{"formula": "MoW2NbB4", "sg": "Amm2", "xc": "DFT-HSE06", "calculated band gap [eV]": 0.00}
{"formula": "SrAuZn2Ga", "sg": "Imm2", "xc": "DFT-PBEsol", "calculated band gap [eV]": 0.00}
{"formula": "PtScAs", "sg": "F-43m", "case": "at the lattice parameters of ScPtSb", "xc": "sX-LDA", "calculated band gap [eV]": 0.00}
{"formula": "RhMo2", "sg": "Cmme", "xc": "HISS", "calculated band gap [eV]": 0.00}
{"formula": "InMg2NaSe4", "sg": "I-42m", "xc": "DD-PBE0", "calculated band gap [eV]": 3.43}
{"formula": "In2Ga3AsP4", "sg": "Imm2", "xc": "DFT-PBEsol", "calculated band gap [eV]": 0.74}
{"formula": "SnAgF6", "sg": "P-1", "xc": "DFT-HSE06", "calculated band gap [eV]": 0.00}
{"formula": "Sn2GePb5", "sg": "Pm", "case": "+4.5% equibiaxial strain in (001)", "xc": "DFT-HSE06", "calculated band gap [eV]": 0.00}